DFT results

formula; space group; case; functional; remark; result; experiment
Ag4SnSb; P4/mmm; -; HISS+SOC; -; calculated VBM–CBM gap 0.00 eV; -
BeZnO2; I-42d; under biaxial strain of +1.5% in the (100) plane; HSE06; -; calculated Eg (direct) 4.544 eV; -
NbTi5C6; P-3m1; -; PBEsol; -; "N(E) within ~0.4 eV of EF 0.222 states/eV per atom; GH 195.7 GPa; Hill-averaged Young's modulus 474.7 GPa; elastic stiffness constant C11 537.1 GPa; elastic stiffness constant C12 136.6 GPa; elastic stiffness constant C13 157.0 GPa"; -
γ-tungstia; -; +1% [010] uniaxial strain; HSE06; doubtful: the cells may differ in a second way, such as a distortion that only some of them made, so their differences needn't come from the stated change; calculated VBM–CBM gap 2.59 eV; unstrained WO3 (monoclinic, P21/c): band gap = 2.8 eV